Calculated properties

r2SCAN run on Mg2RhGe2 (P4/mbm) finished: reflectivity at 450 nm = 52 %, reflectivity at 550 nm = 46 %, reflectivity at 633 nm = 46 %, reflectivity at 650 nm = 46 %